Computed values

Crystal	Space group	Functional	Remark	Magnetic moment [μ_B/atom]
LuScO$_{3}$	P6$_{3}$cm	r2SCAN	-	0.00
Rh$_{2}$UO$_{6}$	P4$_{2}$/mnm	HSE06	-	0.00
Li$_{3}$Zn$_{2}$Sn$_{4}$	P6$_{3}$/mmc	r2SCAN+rVV10	-	0.00
Ca3CdO4	Imm2	HSE06	-	0.00
K$_{6}$Co$_{2}$O$_{5}$	P4$_{2}$/mnm	r2SCAN+U	-	0.00
Fe$_{8}$Al$_{2}$Si	C2/m	r2SCAN	-	1.79
2H beta-GaSe	-	r2SCAN+rVV10	-	0.00
Hf$_{2}$NbIn	Cmcm	r2SCAN	-	0.00
B2 YIr	Pm$\bar{3}$m	r2SCAN	the magnetic order is undecided	0.00
Y$_{3}$Ga$_{5}$O$_{12}$	Ia$\bar{3}$d	r2SCAN0	-	0.00
Sb2TeS2	R3m	HSE06+D3	-	0.00
Cu$_{2}$InAlSe$_{2}$S$_{2}$	C2	r2SCAN	-	0.00
CdAlAsS	R3m	HSE06	-	0.00
CsSmSiS$_{4}$	P2$_{1}$2$_{1}$2$_{1}$	r2SCAN+rVV10	4f moments left out	0.00
Sr$_{2}$Ru$_{3}$O$_{8}$	C2/m	r2SCAN	-	0.00
Ca$_{2}$PCl	R$\bar{3}$m	r2SCAN+rVV10	-	0.00
Zn$_{4}$Ga$_{2}$O$_{7}$	P6$_{3}$/mmc	r2SCAN	-	0.00
Cs2RuO4	Pnma	r2SCAN	-	0.00
BaCaGa$_{4}$O$_{8}$	P$\bar{3}$1m	r2SCAN	-	0.00
AlTa2O6	Cmmm	r2SCAN0	-	0.00
Bi$_{3}$AsSe$_{2}$	C2/c	PBEsol	-	0.00
ordered Ge$_{0.125}$Si$_{0.875}$	P$\bar{4}$3m	r2SCAN	-	0.00
Ba$_{3}$Pd$_{6}$In$_{5}$	Immm	r2SCAN	-	0.00
La3Pt4	R-3	r2SCAN+D4	-	0.00